## Si(100)-(2×1):H,NH$_2$ with one of each on every dimer and all NH$_2$ along the same edge of the row, Si atom (bonded to 4 F, and to N of the surface) of intact adsorbed SiF4, adsorption density 0.85 nm⁻²
PBEsol ΔSCF on r2SCAN+rVV10 geometries results
remark: its lab check passed, but had no case like this
Si 2p3/2 BE (vs. E$_{vac}$ of the adsorbate-free surface, one-point calibration to experiment): 107.91 eV
Si 2p3/2 relative binding energy (substrate line set to zero): 4.53 eV

## the reaction SiH3Cl* → SiH3* + Cl* on Si-terminated PtSi(011) (axes b < a < c) precovered with 3.8 CH3 per nm², 1.58 nm² cell
RPBE//rev-vdW-DF2 results
remark: the reactant is unbound in this method, so this means little
forward barrier E$_a$,fwd, referenced to the adsorbed reactant: 0.85 eV

## cyclo[C(CH$_3$)(SiH)CHCHCHCH]* → cyclo[C(CH$_3$)(Si)CHCHCHCH]* + H* on the Si-terminated ZrSi$_2$(021) surface (axes c < a < b)
harmonic transition-state theory on RPBE//rev-vdW-DF2 results
lg(k$_{fwd}$/s⁻¹) at 200 °C: 13.0
lg(k$_{fwd}$/s⁻¹) at 300 °C: 13.1
lg(k$_{fwd}$/s⁻¹) at 400 °C: 13.1
log10 of the reverse rate coefficient in s⁻¹ per surface site at 300 °C, for unit coverages of the reacting species: 3.5

## CHCHNH adsorbed on Al-terminated NiAl(100)
RPBE//rev-vdW-DF2 results
remark: the same calculation in rev-vdW-DF2 missed its lab check
ΔE$_f$ (vs. CH$_4$(g), NH$_3$(g), H$_2$(g)): 1.62 eV

## single B atom inserted into amorphous Ti$_{42}$Si$_8$N$_{50}$, in one cell, at the most stable site, with nearby atoms N 1.50, N 1.50, Si 2.10, Ti 2.40, Ti 2.81, Ti 2.96, Ti 2.97 Å away, without zero-point energy
RPBE on rescaled r2SCAN geometries results
remark: not checked against measurements; the glass itself settled at a site, which makes this unsure; a cell of the glass isn't fully settled; a learned potential made the glass
E$_s$ at the most stable site per atom (α-rhombohedral B reference): -0.89 eV

## bare InSb(110) surface, reaction Zn(C2H5)2(g) → ZnC2H5* + C2H5* (dissociative adsorption; ZnC2H5 goes to the Sb atom and C2H5 to the In atom) at two bonded surface atoms (bare In and bare Sb), surface supercell of 1.80 nm²
RPBE//r2SCAN+rVV10 results
remark: not checked against measurements
adsorption energy prior to reaction, negative for binding: 0.32 eV
reaction energy from separated reactants to product: 0.05 eV

## SiF$_2$-NH Si-N bond of the silicon nitride model ring SiF$_2$NH(SiH$_2$NH)$_3$ broken by HF with H$_3$O⁺ in water, associative alternative to the most favorable pathway found, 1 M etchant as a preformed complex, 3 added explicit waters
ωB97M-V/C-PCM//B3LYP-D4 results
remark: this method missed its lab check; ωB97M-V's Si-N barriers are far below those from measured etch rates
ΔG‡ at 25 °C (maximum rise in G from the reactants or any prior minimum): 42.2 kJ mol⁻¹

## alpha-alumina (R$\bar{3}$c, #167), Zn$_\text{Al}$-H$_\text{i}$, ground-state structure at each charge state q
HSEsol results
remark: not checked against measurements
V$_{rel}$ (q = 0): 6.9 Å^3
biaxial strain coefficient of the formation energy, (001) plane, tensile strain positive, charge state q = 0: -195 meV/%
lowest slope of formation energy vs. tensile strain among defect orientations, uniaxial stress along [100], charge 0: -108 meV/%
dE_f/dε for uniaxial stress ∥ [100] (ε > 0 in tension, q = 0, max. over orientations): -45 meV/%

## (001)-oriented polar orthorhombic Hf$_{0.5}$Zr$_{0.5}$O$_2$ (space group Pca2_1) between short-circuited tantalum-terminated TaN(111) electrodes, 8 cation layers thick, ordered alloy, rock-salt TaN strained to match the film, abrupt interfaces, single domain, polarization referenced to cubic fluorite, 1/2 extra O per outermost cation at the top interface, polarization pointing toward that interface
TASK on r2SCAN+rVV10 geometries results
remark: not checked against measurements; an electrode reconstructed; an electrode reconstructed in the reference capacitor
shift in the top-electrode electron injection barrier, referenced to the stoichiometric interface: -0.84 eV

## Cl occupying the oxygen site in underdense a-InGaZnO$_4$ (ρ = 4.75 g cm⁻³), E$_F$ at the CBM, chemical potentials referenced to ½Cl$_2$ and ½O$_2$
r²SCAN results
remark: a learned potential made the glass; not checked against measurements
site-to-site variation (standard deviation) of ΔH$_f$ for the defect with charge +1: 0.52 eV

## tetragonal Ta$_4$N$_3$ (I4/mmm, #139), Ti$_\text{Ta}$ defect, rocksalt superstructure with ordered vacancies, minimum over the inequivalent sites
r²SCAN results
remark: not checked against measurements; the ideal crystal is unstable in this method
solution energy of Ti relative to bulk Ti and bulk Ta: -1.49 eV

## amorphous InGaZnO_x (In/Ga/Zn molar ratio 10/1/1), O atom (bonded to 4 In; 2.86 Å from the defect) at an O vacancy holding one H (charge -1; as H on metal; the missing O was bonded to 4 In; nearest metals In at 2.0 Å, In at 2.4 Å, Zn at 2.6 Å, In at 2.8 Å and In at 2.8 Å)
r²SCAN results
remark: not checked against measurements; a learned potential made the glass; it may ionize in a larger cell; metals trap two of the electrons, and in HSE06 such forms are almost never as stable as charge +1; includes a lasting rearrangement of the glass; without the cell's charged background, about 0.2 eV higher per unit of positive charge; with the core hole its sign may differ
initial-state O 1s binding energy relative to the average for oxygen in the defect-free film: -0.09 eV
initial-state chemical shift of the O 1s XPS binding energy from the same atom's defect-free value: -0.22 eV

## transition state for Si diffusion into Rh(110), silicon at 1.6 atoms/nm², between the lowest-energy surface site and the lowest-energy site 2.15–4.3 Å deep
rev-vdW-DF2 results
remark: a whole plane shifted sideways, so it may depend on the slab's size; the saddle leads to a state with a displaced host atom
height of Si relative to the top atomic plane of the clean surface: -3.38 Å
d$_{min}$(Si–Rh): 2.19 Å
Bader charge on Si: 1.47 e

## tetragonal ordered Mg$_{0.5}$Zn$_{0.5}$Se (P$\bar{4}$m2, #115), Al$_\text{Zn}$ defect, ordered compound, μ$_i$ set to the pure elements
rev-vdW-DF2 with HSE06 band edges results
remark: not checked against measurements
defect formation energy E^f for a mid-gap Fermi level: -0.56 eV
q minimizing the formation energy E$_f$(q) at E$_F$ = E$_g$/2 above the VBM: 1 e

## MgZnO$_2$:Ce (Pmc2₁, No. 26) with Ce substituting for 3.12% of the Zn (6.6×10²⁰ cm⁻³), ordered alloy, periodic dopants in charge state q = 0, undoped lattice parameters from r2SCAN, w/o SOC
LAK on r2SCAN geometries results
remark: the same calculation in HSE06 missed its lab check
Fermi level with the valence band maximum set to zero: 3.597 eV
blue shift of the absorption edge: 0.747 eV
optical m* for n-type carriers: 0.461 m_e
unscreened plasma frequency: 1.41 eV

## the reaction Ir(CH2CHCH2)3* → Ir(CH2CHCH2)2* + CH2CHCH2* on Ir(111) precovered with 5.6 NH per nm², 1.61 nm² cell
harmonic transition-state theory on optB88-vdW//rev-vdW-DF2 results
remark: the same calculation in rev-vdW-DF2 missed its lab check on clean surfaces' barriers; the layer has a lower arrangement that the search missed; the search may have missed a lower arrangement of the layer; any barrier to entering the layer is left out; no saddle, and the path may rise further; may be too fast, as any rise to the separated fragments isn't counted
log10(reaction probability per collision from the gas) at 300 °C, site blocking by the layer ignored: -4.6